Task: estimate the DFT-PBEsol result for TiAuAl (I4mm).
Answer: computed band gap 0.00 eV

Task: estimate the DFT-r2SCAN result for ordered Mg0.8Hg0.2O (I4/m).
Answer: atomic volume 10.5 A^3/atom

Experiment gives AlP (F-43m) a band gap of 2.5 eV (sphalerite, 298 K).
Q: What does PBEsol+D3 give for zinc-blende aluminum monophosphide?
A: The computed band gap is 1.43 eV.

Task: estimate the PET-OMat-S (machine-learned potential) result for Sr2Mn2SnGe (Imma) (remark: not the ground state).
Answer: formation enthalpy -0.26 eV per atom

Q: What does DFT (LDA) give for Mo2PtCu (Pmm2)?
A: The formation enthalpy is -0.08 eV per atom.

Q: What does DFT-r2SCAN give for Pb3CdSTe3 (Amm2) (on the lattice of Pb3ZnSTe3)?
A: The computed band gap is 0.77 eV.

Q: What does DFT-HSE06 give for AgPtAs (F-43m)?
A: The computed band gap is 0.00 eV.

Task: estimate the r2SCAN+D3(BJ) result for Rb2NaTiOF5 (I4mm).
Answer: formation enthalpy -3.34 eV per atom